compound  symmetry  functional  result
La3ScO6  Ia-3  r2SCAN meta-GGA  net magnetic moment μ 0.00 μ_B/atom
K2CdSnO4  P2/c  G₀W₀@r2SCAN  computed G0W0 band gap 3.86 eV